Calculated properties

formula & symmetry & case & method & remark & result \\
\hline
bixbyite In2O3 & Ia-3 & Cd on In's site, charge 0, spin 1/2, on the In site with 6 O at a mean 2.19 Å, about C2 symmetry, nucleus: O with 3 In at 2.15 to 2.20 Å and 1 Cd at 2.25 Å, 2.82 Å from the atom with the most spin, mean of 2 alike & HSE06 & - & smallest-magnitude principal value of the ¹⁷O hyperfine tensor 6.60 MHz; ¹⁷O principal hyperfine coupling constant (middle by magnitude) 6.77 MHz; principal component of A(¹⁷O) with the largest absolute value -69.8 MHz; core-polarization contribution to the ¹⁷O isotropic hyperfine coupling constant 22.4 MHz \\
unpassivated MgO(100) surface & - & ligand transfer O* + BBr3 → O-BBr2* + Br*, which hands Br to a top Mg atom (originally bonded to 5 O), 1.41 nm² cell & r2SCAN+rVV10 & - & zero-point energy contribution to the adsorption energy prior to reaction 0.02 eV \\
thermal Rh ALD on Rh(211) using Rh(EtCp)(chd) and O3 & - & doses: 10 Pa for 2 s then 100 Pa for 10 s, with 5 s purges, chd: 1,3-cyclohexadiene & a mean-field microkinetic model on RPBE//rev-vdW-DF2 (worse than guessing on published processes) & this model missed its lab check; every site acts as a step edge in the model; the precursor already loosens a ligand as it lands; the model has no sink for the precursor's carbon, so any that stays limits growth; crowding rests on a rough rule; saturation is unsure, as dense layers rebuild the surface & lower limit of the ALD temperature window (scanned from 50 to 400 °C) 125 °C \\
substitutional N on the O site in amorphous Ga-Zn-O (Ga:Zn = 1:1) & - & at an O site originally bonded to Ga at 1.85 Å, Ga at 1.89 Å, Zn at 1.97 Å, Fermi level at the conduction band minimum, against ½N2 and ½O2 & DD-PBE0 & a learned potential made the glass; not checked against measurements, and a related check on crystals missed; a single hole may be bound too weakly; one site in one model & E_f (q = 0) 4.67 eV \\
a free-standing (0001) film of 7 cation layers cut from wurtzite (P63mc) ZnO & - & 2×2 cell, with 2 × (OH⁻ added on the positive face and H⁺ added on the negative face), doped with 2 N for O and 1 O vacancy per 36 Å² cell, dopants in the outermost cation layer at the polarization's negative face & PBEsol on r2SCAN+rVV10 geometries & not checked against measurements; sensitive to the arrangement of H & change in the vacuum level difference across the slab relative to the undoped slab (positively polarised face minus negatively polarised face) -0.39 eV \\
an In vacancy near the interface of Al2O3 on cation-terminated In0.5Ga0.5As(001) & - & 9.3 Å into the In0.5Ga0.5As from interface 2, the lower cation-terminated (001) face of In0.5Ga0.5As against Al2O3, at a site bonded to 4 As & HSE06 & one site in one model; the defect moves or rebonds away from this site; not converged with the cell's size; this method missed its lab check & U_eff = E(q+1) + E(q−1) − 2E(q) at q = +1 0.88 eV; U_eff = E(q+1) + E(q−1) − 2E(q) at q = 0 -0.44 eV; U_eff = E(q+1) + E(q−1) − 2E(q) at q = -1 0.11 eV \\
V_O defect in amorphous In-Zn oxide, In/Zn = 1/5 & - & mean over sites & HISS & a learned potential made the glass; not checked against measurements; some of its traps are shallow in r2SCAN, and may ionise in a larger cell & Ec − ε(0/+2) -0.15 eV; depth of the ε(+2/0) transition level below the CBM, after any downhill hop at each charge -0.22 eV \\
2H-AlN & - & Li substituting for Al next to S substituting for N, charge +1, spin 1, about Cs symmetry & DD-PBE0 on HSE06 geometries & - & integrated spin density summed over all Al sites 0.03 electrons; integrated spin density summed over all Li sites 0.06 electrons; integrated spin density summed over all N sites 1.79 electrons; integrated spin density summed over all S sites 0.12 electrons \\
2H-WS2 & P63/mmc & C on S's site, 2H polytype, at the measured lattice, charge -1, C3v symmetry, local vibrational mode: the 2nd highest of 2 & r2SCAN & - & mode kinetic energy fraction on the defect C 0.93; angle between the c axis and the displacement of the defect C atom 2 degrees \\
vanadium nitride VN & P-6m2, #187 & Ni substituting for vanadium, rich limits set by the pure elements or spontaneous vacancies, ignoring other compounds & optB86b-vdW on r2SCAN geometries & not checked against measurements & solution energy of Ni under V-rich conditions, relative to bulk Ni 3.94 eV; solution energy of Ni under N-rich conditions, relative to bulk Ni 1.20 eV \\
subsurface nitrogen occupying an interstitial position in W(110) & - & the most weakly bound atom of an adsorbed layer of 10.5 N atoms/nm² (6 per cell), with the others left on the surface, most stable site 2.15 to 4.3 Å deep & rev-vdW-DF2 & - & N local vibrational mode (LVM) frequency, lowest of three, host frozen 417 cm^-1; vibrational wavenumber of N in the frozen host (intermediate mode of three) 433 cm^-1; vibrational wavenumber of N in the frozen host (highest of its three modes) 846 cm^-1 \\
diamond cubic Si & Fd-3m, #227 & substitutional Au dopant next to a substitutional B dopant, net spin 2 μB at charge 0 and 3 μB at charge -1 & DD-r2SCAN & the spin is unsure; the pair isn't bound at some charges & total mass-weighted distortion ΔQ (0/-1) 1.29 amu^½ Å; maximum ionic displacement between the 0 and -1 charge states 0.08 Å \\
V_O containing one H in amorphous In_4Sn_1Zn_1O_x & - & charge +1, with H bonded to Sn at 1.77 Å, In at 2.42 Å, and 2.64 Å from the nearest O & r2SCAN & a learned potential made the glass; this method's wavenumbers just missed their lab check & ω_max of H (harmonic) 1643 cm^-1; net Bader charge of H -0.42 e \\
hydrolytic cleavage of the silicon–germanium bond of the SiGe model compound SiF3-Ge(GeH3)3 by H2O in an aqueous medium & - & 3 further explicit waters, in pure water, associative path & PBE0-D3(BJ)/SMD//B3LYP-D4 & this method missed its lab check & free energy of the pre-reaction complex with respect to the isolated reactants at 25 °C 27.5 kJ mol⁻¹; Gibbs energy of activation for TS1 measured from the separated reactants (Si-O formation and H transfer, 25 °C) 58.7 kJ mol⁻¹; free energy of intermediate 1 (adduct) at 25 °C with respect to the separated reactants 14.8 kJ mol⁻¹; free energy of the second transition state (Si–Ge bond breaking) relative to the isolated reactants at 25 °C 70.5 kJ mol⁻¹; ΔG(IM2) relative to isolated reactants (bond cleaved, new group on central atom, T = 25 °C) 50.4 kJ mol⁻¹; ΔG of the product complex vs. separated reactants (25 °C) -50.8 kJ mol⁻¹ \\
bare WC(0001), ending in W & - & ordered monolayer of the carboxylic acid C11H5F17O2 (R-COOH → RCOO* + ½ H2, R = 1H,1H,2H,2H-perfluorodecyl), 2.28 molecules per nm², 1 per cell & optB88-vdW on rev-vdW-DF2 geometries & this kind of calculation missed its lab check; such changes were mostly too negative; noisy by about 0.05 eV; a carboxylate has bent over, and binds through its carbon too & work function difference (coated minus uncoated) -0.24 eV \\
the reaction Ir(C2H4)2(acac)* → Ir(CH3C(O)CC(CH3)O)(C2H4)2* + H* on Ir(111) precovered with 2.5 acac per nm² & - & 1.61 nm² cell, acac: acetylacetonate & harmonic transition-state theory on r2SCAN+rVV10//rev-vdW-DF2 & the same calculation in rev-vdW-DF2 missed its lab check on clean surfaces' barriers; the barrier may be far too high, as the path may not begin at the reactant's lowest pose; may be too fast, as any rise to the separated fragments isn't counted & log10(k1/s⁻¹), forward step, T = 200 °C 3.1; log10(k1/s⁻¹), forward step, T = 300 °C 4.1; log10(k1/s⁻¹), forward step, T = 400 °C 4.8 \\